First-principles data

Calculations on rhombohedral InAl₃(BO₃)₄ (space group R32) with r²SCAN yield an atomic volume of 9 Å³ per atom.
Calculations on orthorhombic NaAuSe (space group Cmme) with r2SCAN+rVV10 yield an atomic volume of 26 Å³ per atom.
With Boltzmann equation in r2SCAN, we obtain for Zn2GaTaN4 (space group I-4) (temperature: 300) an average κL (r2SCAN, 300 K) of 47.0 W m-1 K-1, a lowest directional κL at 300 K (r2SCAN, phonon BTE) of 46.48 W m-1 K-1, a r2SCAN Boltzmann-transport lattice thermal conductivity anisotropy (highest/lowest direction) at 300 K of 1.03, a mean phonon Γ/ω at 300 K (r2SCAN BTE) of 0.6 % and an off-diagonal share of the lattice thermal conductivity at 300 K from r2SCAN Boltzmann transport of 0.0 %.
Calculations on CsSnF5 (space group C2/m) with r²SCAN yield a magnetic moment per atom of 0.0 μB per atom.